First-principles data

Al4AuY5 (space group P4/mmm, tetragonal) was studied in r2SCAN, where its 4d orbital population per Y atom (occupied states) equals 2.2, its yttrium 4d band centre (filled states only, Fermi level at zero) equals -2.30 eV, its 5d orbital population per Au atom (occupied states) equals 9.6, its gold 5d band centre (filled states only, Fermi level at zero) equals -5.12 eV, its 3p orbital population per Al atom (occupied states) equals 2.2 and its aluminum 3p band centre (filled states only, Fermi level at zero) equals -2.28 eV.

HfOS (space group P213, cubic) was studied in r2SCAN, where its 5d orbital population per Hf atom (occupied states) equals 2.0, its VBM-referenced center of mass of the occupied Hf 5d partial DOS equals -3.72 eV, its 2p orbital population per O atom (occupied states) equals 4.9, its VBM-referenced center of mass of the occupied O 2p partial DOS equals -3.92 eV, its 3p orbital population per S atom (occupied states) equals 4.7 and its VBM-referenced center of mass of the occupied S 3p partial DOS equals -1.79 eV.

Within r2SCAN, Ga2Rh9W (space group P4/mmm, tetragonal) is found to have a 5d orbital population per W atom (occupied states) of 4.7, a tungsten 5d band centre (filled states only, Fermi level at zero) of -3.60 eV, a 4d orbital population per Rh atom (occupied states) of 8.2, a rhodium 4d band centre (filled states only, Fermi level at zero) of -2.80 eV, a 4s orbital population per Ga atom (occupied states) of 1.1 and a gallium 4s band centre (filled states only, Fermi level at zero) of -7.16 eV.

As2La2OSc2 (space group I4/mmm, tetragonal) was studied in r2SCAN, where its 4s orbital population per As atom (occupied states) equals 1.5, its arsenic 4s band centre (filled states only, Fermi level at zero) equals -11.26 eV, its 4p orbital population per As atom (occupied states) equals 3.8, its arsenic 4p band centre (filled states only, Fermi level at zero) equals -3.32 eV, its 2p orbital population per O atom (occupied states) equals 4.9 and its oxygen 2p band centre (filled states only, Fermi level at zero) equals -6.50 eV.

Ni9Sb2Sc (space group P4/mmm, tetragonal) was studied in r2SCAN, where its 5p orbital population per Sb atom (occupied states) equals 3.5 and its antimony 5p band centre (filled states only, Fermi level at zero) equals -5.52 eV.

Within r2SCAN, Al2Ga2Y (space group I4/mmm, tetragonal) is found to have a 4d orbital population per Y atom (occupied states) of 2.1, an yttrium 4d band centre (filled states only, Fermi level at zero) of -2.54 eV, a 4s orbital population per Ga atom (occupied states) of 1.0, a gallium 4s band centre (filled states only, Fermi level at zero) of -7.35 eV, a 4p orbital population per Ga atom (occupied states) of 2.4 and a gallium 4p band centre (filled states only, Fermi level at zero) of -3.75 eV.

Within r2SCAN, Rb3KSb2O5 (space group Cm) is found to have a 4p orbital population per Rb atom (occupied states) of 6.0, a VBM-referenced center of mass of the occupied Rb 4p partial DOS of -9.89 eV, a 3p orbital population per K atom (occupied states) of 6.0, a VBM-referenced center of mass of the occupied K 3p partial DOS of -12.61 eV, a 5s orbital population per Sb atom (occupied states) of 1.3 and a VBM-referenced center of mass of the occupied Sb 5s partial DOS of -6.21 eV.

Ca5Co3O16Si4 (space group P-1, triclinic) was studied in r²SCAN+U, where its 3d orbital population per Co atom (occupied states) equals 7.2, its VBM-referenced center of mass of the occupied Co 3d partial DOS equals -2.51 eV, its 3p orbital population per Si atom (occupied states) equals 0.9, its VBM-referenced center of mass of the occupied Si 3p partial DOS equals -4.55 eV, its 2p orbital population per O atom (occupied states) equals 5.2 and its VBM-referenced center of mass of the occupied O 2p partial DOS equals -3.00 eV.

Within r²SCAN+rVV10, Sr8As5H (space group I-4) is found to have a 4s orbital population per As atom (occupied states) of 1.8, a VBM-referenced center of mass of the occupied As 4s partial DOS of -9.16 eV, a 4p orbital population per As atom (occupied states) of 5.0, a VBM-referenced center of mass of the occupied As 4p partial DOS of -1.10 eV, a 1s orbital population per H atom (occupied states) of 1.6 and a VBM-referenced center of mass of the occupied H 1s partial DOS of -3.01 eV.

Ti2MoRh (space group P4/mmm) was studied in r2SCAN, where its 3d orbital population per Ti atom (occupied states) equals 2.8, its titanium 3d band centre (filled states only, Fermi level at zero) equals -1.89 eV, its 4d orbital population per Mo atom (occupied states) equals 5.5, its molybdenum 4d band centre (filled states only, Fermi level at zero) equals -1.73 eV, its 4d orbital population per Rh atom (occupied states) equals 8.3 and its rhodium 4d band centre (filled states only, Fermi level at zero) equals -3.25 eV.

Within r²SCAN+rVV10, C6H2N3O7Tl (space group P21/c, monoclinic) is found to have a 2p orbital population per O atom (occupied states) of 4.4, a VBM-referenced center of mass of the occupied O 2p partial DOS of -3.51 eV, a 2p orbital population per N atom (occupied states) of 1.9, a VBM-referenced center of mass of the occupied N 2p partial DOS of -7.83 eV, a 1s orbital population per H atom (occupied states) of 0.6 and a VBM-referenced center of mass of the occupied H 1s partial DOS of -5.98 eV.

CH5O3P (space group P21/c, monoclinic) was studied in r²SCAN+rVV10, where its 2p orbital population per O atom (occupied states) equals 5.0 and its VBM-referenced center of mass of the occupied O 2p partial DOS equals -2.53 eV.